DFT results

| Formula | Space group | Case | Functional | C adsorption energy from a machine-learned potential (structure relaxed with the same potential) [eV] | MLIP adsorption energy of CH3 (MLIP-relaxed structure) [eV] | Carbon adsorption energy minus CH3 adsorption energy, relaxed and evaluated with a machine-learning interatomic potential [eV] |
|---|---|---|---|---|---|---|
| Ir4Cu2B3 | Immm | (001) surface | learned potential, on a structure that it relaxed and DFT didn't | 3.04 | 1.05 | 1.99 |